First-principles data

r2SCAN+D4+SOC gives the (100) surface of BaGa (I4/mmm) (7.3 Å film) (remark: doubtful: it includes the strain energy of another functional's geometry) a surface energy γ of 0.69 J/m^2.

DFT-HSE06 gives the (1 0 0) surface plane of orthorhombic LuGaO$_3$ (5.5 Å thick film) a surface energy γ of 1.33 J/m^2.

Measurements on Ga (Cmce) find a mean surface energy of 0.77 J/m² (293 K). SCAN predicts that the (1 1 0) surface plane of Ga (Cmcm, No. 63) (10.5 Å thick film) (remark: doubtful: it includes the strain energy of another functional's geometry) has a surface energy γ of 0.57 J/m^2.

DFT-r2SCAN gives the (1 1 0) surface plane of TaPd$_5$Al$_4$ (P4/mmm, No. 123) (8.4 Å thick film) a surface energy γ of 1.51 J/m^2.

optPBE-vdW predicts that the (1 0 0) surface plane of PdAu$_2$Zn$_6$ (C2/m, No. 12) (16.7 Å thick film) (remark: doubtful: it includes the strain energy of another functional's geometry) has a surface energy γ of 1.08 J/m^2.

DFT-HSE06 predicts that the (1 0 0) surface plane of Pt$_4$Ni$_3$Sn (I4/mmm, No. 139) (7.8 Å thick film) (remark: doubtful: it includes the strain energy of another functional's geometry) has a surface energy γ of 1.63 J/m^2.

DFT (LDA) predicts that the (1 0 0) surface plane of KTlS (P2$_1$/m, No. 11) (16.7 Å thick film) (remark: doubtful: it includes the strain energy of another functional's geometry) has a surface energy γ of 0.25 J/m^2.

PET-OMat-S (machine-learned potential) gives the (11$\bar{2}$0) surface plane of AuIn$_2$Sn$_2$Sb (R$\bar{3}$m, No. 166) (8.1 Å thick film) a surface energy γ of 0.32 J/m^2.

vdW-DF-cx gives the (0 0 1) surface plane of Ta$_2$Nb$_2$Mn (I4/mmm, No. 139) (8.1 Å thick film) (remark: doubtful: it includes the strain energy of another functional's geometry) a surface energy γ of 3.29 J/m^2.

vdW-DF2 gives the (11$\bar{2}$0) surface plane of CaY$_2$Te$_3$ (P$\bar{3}$m1, No. 164) (4.4 Å thick film) (remark: doubtful: it includes the strain energy of another functional's geometry) a surface energy γ of 0.56 J/m^2.

r2SCAN+rVV10 predicts that the (10$\bar{1}$0) surface plane of Sr$_2$Au$_3$Ga$_6$ (P$\bar{6}$2m, No. 189) (6.8 Å thick film) (remark: doubtful: it includes the strain energy of another functional's geometry) has a surface energy γ of 1.05 J/m^2.

PET-MAD-S 1.6 (machine-learned potential) predicts that the (10$\bar{1}$0) surface plane of PtAs (P6$_3$/mmc, No. 194) (6.7 Å thick film) has a surface energy γ of 0.66 J/m^2.